Computed values

r2SCAN predicts that CaB2O6 in Immm has a density of 2.36 g/cm³ and a cohesive energy of 5.48 eV/atom.

r2SCAN gives barium niobium oxide (Ba4Nb2O9) in P-62m a density of 5.61 g/cm³ and a cohesive energy of 6.24 eV/atom.

r²SCAN+U predicts that Gd3MoO7 in P212121 has a formation energy of -3.3 eV/atom.

r2SCAN gives the Sr-Ni-Sn compound SrNiSn2 in Cmcm a density of 6.54 g/cm³, an energy above competing phases of -8 meV/atom, a cohesive energy of 3.76 eV/atom and a states at Fermi level of 0.49 per eV per atom.